First-principles data

Compound  Symmetry  Theory  Remark  ΔH_mix relative to Sr2ZrNbO6 (P4/m) and Pb2ZrNbO6 (P4/m) [meV per atom]
monoclinic NbZrPbSrO6  P2/m  revTPSS  doubtful: it includes the strain energy of another functional's geometry  1.368